Formula	Space group	Case	experiment	Functional	Remark	Specific surface energy [J m⁻²]
Cu2Sb-type MnAlGe	-	(100) slab, 5.8 Å film	-	DFT (r2SCAN)	doubtful: it includes the strain energy of another functional's geometry	1.4
CuAu-type NiPt	-	(110) slab, 13.3 Å film	-	DFT (PBEsol)	-	2.5
GaAl2	C2/m	(100) surface, 14.1 Å film	-	DFT (PBEsol)	-	0.7
quartz (SiO$_2$)	#154	(0001) slab, 9.1 Å film	SiO2 (quartz, P3121): mean surface energy 0.78 J/m² (powder)	PBE+D4	doubtful: it includes the strain energy of another functional's geometry	2.4